When KNa2Cu3P2 (R-3m) is calculated with HSE06, the calculated band gap is 1.28 eV. We ran r²SCAN+rVV10 on NaNbBr2Cl6 (P-1) and found that its magnetic moment is 0.00 μ_B/atom. We ran r2SCAN on rhombohedral TiNb2B4C (R-3m) and found that its average volume per atom is 9.4 Å³ per atom. When cubic Rb2LiGaF6 (Fm-3m) is calculated with r²SCAN, of the electrons alone, at long wavelengths, the index of refraction (n) is 1.480 and the optical anisotropy Δn is 0.000. We ran HSE06 on cubic K2TlSb (Fm-3m) and found that its average volume per atom is 35.8 Å³ per atom. When cubic K2LiGaF6 (Fm-3m) is calculated with r2SCAN (remark: without LO-TO splitting), the ω_max(Γ) is 542 cm^-1. When orthorhombic RhVO4 (Cmcm) is calculated with HSE06, the calculated band gap is 2.13 eV. When orthorhombic LuTc4P2 (Cmmm) is calculated with r²SCAN, from the Fermi surface, the average unscreened plasma frequency is 3.33 eV. When orthorhombic Hf3CTe (Cmcm) is calculated with r2SCAN, the average volume per atom is 18.1 Å³ per atom. We ran r2SCAN on Li2MgSi (F-43m) and found that its smallest direct gap of the r2SCAN band structure underlying the model is 2.39 eV. When orthorhombic ZrGeTe3Se (Pmn2_1) is calculated with r²SCAN+rVV10, the magnetic moment is 0.00 μ_B/atom. We ran PBEsol on trigonal MoNiP8 (P-31c) (wavelength: 633, thickness: 10) and found that its mean absorption cross section per unit volume of a small sphere in water at wavelengths from 400 to 700 nm is 8.6 μm² per μm³, its mean absorption cross section per unit volume of a small sphere in water at wavelengths from 700 to 1350 nm is 3.2 μm² per μm³ and its ⟨ε2^inter⟩ (λ = 800–2500 nm) is 35.2. When monoclinic CaAlSiN3 (Cc) is calculated with r2SCAN, the piezoelectric d coefficient for hydrostatic loading is 0.6 pC/N, the largest shear piezoelectric strain constant is 6.7 pC/N and the max. thickness-shear k² is 4.3 %. We ran r²SCAN+rVV10 on monoclinic KMgBO3 (C2/m) and found that its min. optical phonon freq. (Γ point) is 79 cm^-1 and its maximum phonon frequency ω_max at Γ (with NAC) is 1388 cm^-1. When trigonal K3Lu(AsO4)2 (P-3m1) is calculated with r²SCAN, of the electrons alone, at long wavelengths, the index of refraction (n) is 1.684 and the optical anisotropy Δn is 0.004. When stannite Cu2HgSnS4 (element: Cu) is calculated with r²SCAN, harmonic, the lowest Γ-point optical phonon frequency (r2SCAN, negative if imaginary) is 45 cm^-1, the maximum Γ-point phonon frequency ω_max (r²SCAN, no non-analytic term correction) is 343 cm^-1, the DFT (r2SCAN) frequency of the lowest-lying period-doubling lattice mode (imaginary taken as negative) is 32 cm^-1, the r2SCAN most negative phonon frequency (0 if no imaginary modes) is 0 cm^-1, the highest r2SCAN phonon frequency is 351 cm^-1 and the average phonon frequency ⟨ω⟩ calculated with r2SCAN is 178 cm^-1. When cubic MgSn3Te4 (Pm-3m) is calculated with r2SCAN, the density ρ is 5.98 g cm⁻³, the atomisation energy per atom is 2.99 eV atom⁻¹ and the density of states at the Fermi energy is 0.01 per eV per atom. When CsCl-type CsH is calculated with HSE06, the calculated minimum vertical gap between the valence and conduction bands is 3.66 eV. In the lab, CsH (Fm-3m) shows a band gap of 4.4 eV (at zero pressure). We ran PBEsol on orthorhombic LaCu4PO (Cmcm) and found that its current spin polarisation (positive for majority spin) is 0.0 % and its range of the plasma energy ħω_p over all directions (highest minus lowest) is 4.31 eV. When orthorhombic CuTa2Se5 (Cmcm) is calculated with r²SCAN+rVV10, the formation enthalpy is -0.74 eV atom⁻¹. We ran Boltzmann equation in PBEsol on tetragonal CeY2O4Cl2 (I4/mmm) (temperature: 300) and found that its average lattice thermal conductivity at 300 K from the Boltzmann transport equation (PBEsol) is 5.37 W/mK. We ran HSE06 on zircon-type YAsO4 (I4_1/amd) and found that its calculated minimum vertical gap between the valence and conduction bands is 6.11 eV. When tetragonal Na2C2 (I4_1/acd) is calculated with r2SCAN, the magnetic moment is 0.00 μ_B/atom. We ran r²SCAN, of the electrons alone on dolomite-type BaTi(BO3)2 (R-3) and found that its optical anisotropy Δn is 0.232 and its index of refraction (n) is 1.963.